Simulation summary

compound	symmetry	method	colour CIELAB (L*)	colour CIELAB (a*)	colour CIELAB (b*)	colour CIELAB (C*)
Al5Sc	Cmmm	r2SCAN meta-GGA	88	1	0.00	1
PbPtRb	C2/m	r2SCAN meta-GGA	71	2	-4	4
Sr2InGa	P4/mmm	r2SCAN meta-GGA	79	6	-7	9
Au8CuGe2	C2/m	r2SCAN meta-GGA	85	1	5	5
Sr2Pt3GaGe4	P-4m2	r2SCAN meta-GGA	81	-5	9	10
Ge2AsS2	C2/m	r2SCAN+rVV10	62	8	-3	9
Sc3C2	R-3c	r2SCAN meta-GGA	69	1	6	6
In9Ir2Ca	P6/mmm	r2SCAN meta-GGA	83	0.00	1	1